Calculated properties

When Hf_Al–V_N in aluminum nitride (AlN) (charge 0, spin 1, about Cs symmetry, nucleus: Al with 4 N at 1.89 to 1.93 Å, 4.82 Å from the atom with the most spin) is calculated with PBEsol on HSE06 geometries, the quadrupole coupling eQVzz/h of ²⁷Al is 3.97 MHz and the net spin on the atom (in its Voronoi cell) is 0.008 electrons.
We ran r²SCAN on HSE06 geometries on Ga_Al–Y_Al in alpha-Al2O3 (charge -1, spin 1/2, about C1 symmetry, nucleus: Al with 6 O at 1.70 to 2.05 Å, 3.82 Å from the atom with the most spin) (remark: this charge is never the stable one) and found that its quadrupole coupling eQVzz/h of ²⁷Al is -13.3 MHz and its net spin on the atom (in its Voronoi cell) is 0.005 electrons.
When Al_Si–H_i in zircon-type ZrSiO4 (charge +1, spin 1/2, about C1 symmetry, nucleus: Al with 4 O at 1.68 to 1.81 Å, part of the defect, 1.81 Å from the atom with the most spin) is calculated with HSE06, the quadrupole coupling eQVzz/h of ²⁷Al is -18.9 MHz, the field-gradient asymmetry η is 0.60, the net spin on the atom (in its Voronoi cell) is -0.003 electrons, the net s spin on the atom (in its PAW sphere) is -0.002 electrons, the net p spin on the atom (in its PAW sphere) is -0.005 electrons and the net d spin on the atom (in its PAW sphere) is 0.001 electrons.
We ran DD-PBE0 on HSE06 geometries on Al_Hf–N_O in ordered Hf0.5Zr0.5O2 [Pc] (polar orthorhombic phase, Hf and Zr in alternate (001) planes, charge -1, spin 1/2, on the O site with 2 Hf and 1 Zr at a mean 2.11 Å, about C1 symmetry, nucleus: Al with 5 O at 1.91 to 2.06 Å and 1 N at 1.97 Å, part of the defect, 1.97 Å from the atom with the most spin) (remark: this charge is never the stable one) and found that its quadrupole coupling eQVzz/h of ²⁷Al is -5.93 MHz and its net spin on the atom (in its Voronoi cell) is -0.003 electrons.
When an Al_Ge center in α-quartz GeO2 (charge 0, spin 1/2, about C1 symmetry, nucleus: Al with 4 O at 1.70 to 1.87 Å, part of the defect, 1.87 Å from the atom with the most spin) is calculated with r²SCAN on HSE06 geometries (remark: HSE06, which gave the structure, may spread the hole too far), the quadrupole coupling eQVzz/h of ²⁷Al is 14.0 MHz and the net spin on the atom (in its Voronoi cell) is -0.013 electrons.
When Al_Ga–Ca_Ga in gallium nitride (GaN) (charge 0, spin 1/2, about C1 symmetry, nucleus: Al with 4 N at 1.84 to 1.91 Å, part of the defect, 5.34 Å from the atom with the most spin) is calculated with DD-PBE0 on HSE06 geometries, the quadrupole coupling eQVzz/h of ²⁷Al is -3.79 MHz and the net spin on the atom (in its Voronoi cell) is 0.000 electrons.